Calculated properties

HSE06 hybrid DFT predicts that a (110)-oriented FeCo₄Ga₅ surface (P4/mmm) (d_slab = 8.0 Å) has a theoretical energy gap of 0.00 eV.
LAK predicts that TiAg4Al (Cmmm) has a theoretical energy gap of 0.00 eV.